## Ga3AuLa (Cmcm)
r2SCAN meta-GGA results
absolute value of the nuclear quadrupole coupling constant of gold: 34.1 MHz
max. NQR freq. (Au): 18.3 MHz

## Sr4GeSb (C2/c), 121Sb Mössbauer spectrum
r2SCAN meta-GGA results
δIS (Sb, rel. to InSb): 1.07 mm/s
Sb quadrupole coupling constant: -2.91 mm/s
electric field gradient (EFG) Vzz at antimony nuclei: 6.65 ×10²¹ V/m²
electric field gradient asymmetry η at the antimony nucleus: 0.88

## Bi2Sr2O2S3 (C2/m), S(O) defect, in the growth limit that most favours this defect
r2SCAN with HSE06 band edges results
remark: further charges may be stable
E_form at the VBM (q = 0): 1.32 eV

## La2AuP2O (C2/m)
r2SCAN meta-GGA results
electric field gradient (EFG) Vzz at gold nuclei: 55.7 ×10²¹ V/m²
electric field gradient asymmetry η at the gold nucleus: 0.38
absolute value of the nuclear quadrupole coupling constant of gold: 737 MHz
max. NQR freq. (Au): 377 MHz

## P4/mmm MnGa(001) on I41md NbAs(001)
r2SCAN+rVV10 results
remark: the work of separation missed its lab check
separation work: 2.83 J/m^2

## Mn4Ni15Pd (P4/mmm)
r2SCAN+SOC results
magnetocrystalline anisotropy constant: -0.22 MJ/m³
E_MCA: -0.017 meV per magnetic atom

## ZnIrFe (Cmcm)
r2SCAN+SOC results
magnetocrystalline anisotropy constant: 3.04 MJ/m³
E_MCA: 0.76 meV per magnetic atom

## ZnO (P3m1)
GW (G₀W₀@r2SCAN) results
theoretical band gap: 3.03 eV
measured: ZnO (hexagonal): band gap = 3.3 eV (4 K, direct)